With hybrid DFT (HSE06), we obtain for Ga4AlAsP4 (Imm2, No. 44) (strained +2.25% in shear between [100] and [010]) a computed band gap of 2.06 eV.
Calculations on WNi4Ag3 (I4/mmm, No. 139) with HSEsol yield a computed band gap of 0.00 eV.
Calculations on Na3BrI2 (P1) (P1 order with 50% unlike pairs) with M08-SO yield a computed band gap of 5.91 eV.
With DFT-PBEsol, we obtain for In6GaN7 (R3, No. 146) (+2.4% strain along [1-100], no Poisson relaxation) a computed band gap of 0.00 eV.
With DFT-PBEsol, we obtain for Ga2AlAs3 (I-4m2) (+1.2% biaxial strain in the (001) plane) a computed band gap of 0.67 eV.
Calculations on Ge3Si2C (P3m1, No. 156) with MS1 yield a computed band gap of 0.00 eV.
Calculations on WTa2S4Se2 (P-6m2, No. 187) (-4.5% (0001) biaxial strain) with r2SCAN-L yield a computed band gap of 0.00 eV.
With DFT-PBEsol, we obtain for TaNb3Ni8Cu4 (Fmm2, No. 42) a computed band gap of 0.00 eV.
Calculations on Al3Ga4N4P3 (Imm2, No. 44) ([010] axis strained uniaxially by +3%) with rev-vdW-DF2 yield a computed band gap of 0.00 eV.
With SCAN+rVV10, we obtain for Li2HgGeS2Se2 (Fmm2) (+2% biaxial strain in the (001) plane, other dimensions held) a computed band gap of 1.28 eV.
With B3LYP, we obtain for SrGe2I6 (C2/m) a computed band gap of 3.37 eV.
With optB88-vdW, we obtain for NbW3SSe7 (P3m1, No. 156) a computed band gap of 0.00 eV.
With hybrid DFT (HSE06), we obtain for LiZrPdAl (P4_2/mmc, No. 131) a computed band gap of 0.00 eV.
With mTASK, we obtain for KBe2F5 (C2, No. 5) a computed band gap of 12.72 eV.
In the lab, unstrained Sr2Nb2O7 (layered perovskite, Cmc21) shows a band gap of 4.0 eV. Calculations on layered perovskite strontium pyroniobate (Cmc2_1, No. 36) (-4.5% (001) biaxial strain) with vdW-DF yield a computed band gap of 3.09 eV.
With optB88-vdW, we obtain for C10H8BCl2N2 (P-1, No. 2) (at a pressure of 4 GPa) (remark: doubtful: the gap is so narrow that the bands may be crossed or inverted) a computed band gap of 0.11 eV.